When SnC (tin carbide) (#186) is calculated with r2SCAN, the crystal density is 6.745 g cm⁻³, the average distance from each atom to its closest neighbor is 2.185 Å, the lattice constant a is 3.569 Å, the length of lattice vector c is 11.67 Å and the average Sn-site bond length (4 nearest neighbors) is 2.186 Å.
When BaSrTi2O6 (BST50) (#8) (sheared by +4.5% between the [100] and [010] axes) is calculated with PBEsol, the total energy per atom referenced to zero strain is 3.537 meV atom⁻¹ and the shear component of the stress tensor is 2.407 GPa.
We ran r2SCAN+D3(BJ) on BiC2Ta (#186) (at the lattice parameters of BiVC2) and found that its average distance from each atom to its closest neighbor is 2.083 Å and its average Ta-site bond length (4 nearest neighbors) is 2.023 Å.
When ordered InP0.25As0.75 (#160) ([11-20] axis strained uniaxially by +2.4%) is calculated with PBEsol, the total energy per atom referenced to zero strain is 3.520 meV atom⁻¹ and the uniaxial tensile stress (negative in compression) is 1.719 GPa.
When BaTiO3 (BTO) (#38) is calculated with GLLB-SC (remark: doubtful), the hole conductivity effective mass (directional harmonic mean) is 1.513 m_0.
When La2LuO6Y (#156) ([11-20] axis strained uniaxially by +1%) is calculated with CHGNet 0.3.0 (machine-learned potential), the total energy per atom referenced to zero strain is 0.082 meV atom⁻¹ and the uniaxial tensile stress (negative in compression) is 0.082 GPa.
When InN8ScY6 (#10) (under biaxial strain of +1% in the (001) plane, other dimensions fixed) is calculated with PBE, the hole conductivity effective mass (directional harmonic mean) is 0.438 m_0, the total energy per atom referenced to zero strain is 3.319 meV atom⁻¹ and the avg. in-plane stress (+ = tension) is 3.890 GPa.
We ran PBE on Ba3BPO3 (P63/mmc) (-1% biaxial strain in the (0001) plane) and found that its calculated direct band gap is 1.861 eV.
When cristobalite-like germanium diselenide (#122) is calculated with HSE06@PBE, the calculated bandgap energy is 2.04 eV. Measurements on GeSe2 (amorphous) find an optical gap of 2.2 eV (optical absorption).
We ran PBEsol on Al2O3 (aluminum oxide) (#148) (sheared by +1.5% between the [1-100] and [0001] axes) and found that its total energy per atom referenced to zero strain is 0.608 meV atom⁻¹ and its shear component of the stress tensor is 1.425 GPa.
When ZrCoH3 (zirconium cobalt hydride) (#63) is calculated with optB86b-vdW, the density of states within about 0.2 eV of the Fermi energy is 0.426 states/eV per atom, the spin polarisation in the vicinity of the Fermi level is 3.25 % and the largest local magnetic moment (spin contribution) is 0.516 Bohr magnetons.
We ran r2SCAN on Cr4Na3O8 (#59) and found that its calculated k-mesh bandgap (can be wider than the actual bandgap, values under 0.1 eV given as 0) is 0.00 eV.
When NbMoPt4Si6 (Pm) is calculated with PBE, the calculated bandgap energy is 0.00 eV.
We ran revPBE+D3 on Al2B2BaO7 (#155) (-3% equibiaxial strain in (0001)) and found that its effective mass of electrons is 0.56 m_0.
When HfO6Sr2Zr (#14) (+1.6% equibiaxial strain in (001)) is calculated with MACE-MPA-0 (machine-learned potential), the total energy per atom referenced to zero strain is 6.329 meV atom⁻¹ and the avg. in-plane stress (+ = tension) is 4.378 GPa.
When SeTe2Zn3 (#156) is calculated with AM05, the Debye temperature from elastic wave velocities is 238.0 K.